Simulation summary

## ScTiIrGa (P4mm)
HSE06 results
elastic Debye temperature: 363.4 K

## Pt2CuIn (Pmmm)
PET-OMat-S (machine-learned potential) results
elastic Debye temperature: 254.7 K

## orthorhombic copper germanium selenide (Imm2)
GGA-PBEsol results
elastic Debye temperature: 264.8 K
experiment: Debye temperature = 168 K

## YWO4 (Cmmm)
HSE06 results
elastic Debye temperature: 475.1 K

## Ge3C (R3m)
GFN1-xTB (tight binding) results
elastic Debye temperature: 301.7 K

## TaAu2Cu (P4/mmm)
GGA-PBEsol results
elastic Debye temperature: 242.4 K

## Zn3HgS3Se (Amm2)
MACE-MPA-0 (machine-learned potential) results
elastic Debye temperature: 258.3 K

## FrCdI2Cl (P4/mmm)
GGA-PBEsol results
elastic Debye temperature: 148.4 K

## SrBa3S4 (R-3m)
GGA-PBEsol results
elastic Debye temperature: 268.5 K

## Na2PbHgCl6 (R3)
GGA-PBEsol results
elastic Debye temperature: 150.7 K

## Li2Mg2AsP (P-4m2), superlattice, 1/1 stacking
GGA-PBEsol results
elastic Debye temperature: 497.1 K

## MgAlIn2 (I-4m2)
GGA-PBEsol results
elastic Debye temperature: 187.8 K

## HgZn4S5 (I-4)
GGA-PBEsol results
elastic Debye temperature: 296.9 K

## Ba4SSe3 (R-3m)
GGA-PBEsol results
elastic Debye temperature: 221.8 K

## LaIn2BiS4 (P2/m)
PET-OMat-S (machine-learned potential) results
elastic Debye temperature: 204.1 K

## Cs3RbTe2 (P-4m2)
GGA-PBEsol results
elastic Debye temperature: 96.34 K

## ScPdAs (Pnma)
GGA-PBEsol results
elastic Debye temperature: 382.9 K

## RbTlSiSe3 (P1)
MACE-MPA-0 (machine-learned potential) results
elastic Debye temperature: 87.70 K

## Ca4PBiCl2 (P2/m)
SevenNet-0+D3(BJ) (machine-learned potential) results
elastic Debye temperature: 241.5 K

## Ni2AgZn (P4/mmm)
HSE03 results
elastic Debye temperature: 334.6 K

## In4PTe3 (Pm-3m)
PET-OMAD-S (machine-learned potential) results
elastic Debye temperature: 206.1 K

## HgSbAs (P3m1)
HSE06 results
elastic Debye temperature: 118.9 K

## Y2PdCdAl4 (Amm2)
GGA-PBEsol results
elastic Debye temperature: 388.5 K

## HfTi3Ge2C6 (P3m1)
GGA-PBEsol results
elastic Debye temperature: 438.8 K